At the PW6B95-D3(BJ)//ωB97X-D3(BJ) level, the reactant complex of the gas-phase ligand exchange Rh(Me-amd)(CO)2 + AlCl3 → RhCl(CO)2 + Al(Me-amd)Cl2 (singlet; Me-amd: N,N'-dimethylacetamidinate) (remark: not checked against measurements) shows an enthalpy at 298 K with respect to the infinitely separated reactants of -173.3 kJ/mol.